When a Ga atom (bonded to 6 O at 1.92 to 2.23 Å) in glassy InGaZnO₄ (pristine structure from quench run 6) is calculated with r²SCAN (remark: such values missed their lab check; a learned potential made the glass), the quadrupole coupling C_Q of ⁷¹Ga is 11.7 MHz and the field-gradient asymmetry η is 0.53.